First-principles data

- Na2InAlS4 [I-4]: PBEsol ε_s 7.9
- Ca2BiCl [R-3m]: r2SCAN volume 31.0 Å^3/atom
- TiRhAs [F-43m]: LDA m_h* (harmonic average over directions) 0.594 m₀, VRH shear modulus G 60.81 GPa, VRH-averaged elastic modulus E 164.3 GPa, C11 240.0 GPa, C12 155.5 GPa
- Ca2Rh3Pd [R-3m]: HSE06 C33 195.5 GPa, C44 55.73 GPa, Hill-averaged Poisson ratio 0.320, speed of sound (longitudinal, polycrystalline) 5.031 km/s, v_t (polycrystal) 2.591 km/s, Debye temperature (elastic) 330.8 K
- Y2Ir2Cu [Immm], -1.5% uniaxial strain along [010]: MACE-MPA-0 (machine-learned potential) min. optical phonon freq. at Γ (imag. as negative) 80.72 cm⁻¹
- RuPd5 [P-62m]: HSEsol volume 14.1 Å^3/atom
- Ag5Ge [C2/m]: PET-OMat-S (machine-learned potential) formation energy per atom 0.05 eV/atom
- HfAuCuIn [F-43m]: PET-OMAD-S (machine-learned potential) volume 17.4 Å^3/atom